First-principles data

a freestanding (011)-oriented Hf₀.₅Zr₀.₅O₂ thin film 8 cation layers thick, cut from the ferroelectric orthorhombic Pca2_1 phase (polar axis c, Hf and Zr in alternate planes, with 1 × (O replaced by N on the positive face and H⁺ added on the negative face) per 37 Å² cell) was studied in HSE06 on r2SCAN+rVV10 geometries (remark: this method missed its lab check; sensitive to the arrangement of H; the k-mesh can miss a band edge), where its IE from the bulk valence band edge (P⁺ face) equals 7.10 eV and its ionization energy from the bulk VBM at the negative polar surface equals 6.77 eV.
a slab model of the monoclinic HfO₂ (-101) surface (P21/c, free-standing, 8 cation layers) (biaxial strain ε = +3%, bare surfaces) was studied in HSE06 on r2SCAN+rVV10 geometries (remark: not checked against measurements; the k-mesh can miss a band edge), where its ionisation energy I (mean of top and bottom faces) equals 7.23 eV, its electron affinity averaged over both surfaces equals 1.56 eV and its theoretical energy band gap (counting any surface states) equals 5.67 eV.
Within HSE06 on r2SCAN+rVV10 geometries, a freestanding (001)-oriented ZrO₂ thin film 6 cation layers thick, cut from the ferroelectric orthorhombic Pca2_1 phase (polar c axis, 1×2 supercell, 3 F⁻ adsorbed on the positive surface and as many O replaced by F on the negative surface per 53 Å² cell) (remark: this method missed its lab check; the k-mesh can miss a band edge) is found to have an IE from the bulk valence band edge (P⁺ face) of 8.29 eV and an ionization energy from the bulk VBM at the negative polar surface of 8.57 eV.